Simulation summary

We ran DFT (r2SCAN) on Zr4AlC2S (space group P-6m2) (remark: metallic, and in good metals electrons carry most of the heat) and found that its Wiedemann–Franz estimate of κe at T = 300 K is 27 W/(m K), its Pugh's ductility index (B/G) is 1.33, its longitudinal sound velocity is 7.21 km s⁻¹, its S-wave velocity VS is 4.42 km s⁻¹, its Debye sound velocity vD is 4.88 km s⁻¹, its TD is 571 K and its minimum lattice thermal conductivity is 1.4 W/(m K). When monoclinic Ba2 S5 Sn1 (space group P2_1/c) is calculated with hybrid DFT (HSE06), the computed band gap is 3.0 eV. Measurements on Ba2 S5 Sn1 (orthorhombic) find a band gap of 2.38 eV.